Calculated properties

crystal; system; theory; remark; ΔE_B(In 1s, initial state) with respect to the pristine-film In average [eV]; initial-state In 1s core-level binding energy shift relative to the same atom in the defect-free structure [eV]
am-InGaZnO4; "In atom (bonded to 5 O; 3.76 Å from the defect) at an O vacancy (charge +2; the missing O was bonded to 1 In, 1 Ga and 1 Zn; nearest metals In at 1.7 Å, Zn at 2.1 Å, Zn at 3.0 Å, Ga at 3.1 Å and Ga at 3.4 Å)"; DFT (r2SCAN); "not checked against measurements; a learned potential made the glass; includes a lasting rearrangement of the glass; without the cell's charged background, about 0.2 eV higher per unit of positive charge; with the core hole its sign may differ"; -0.14; -0.10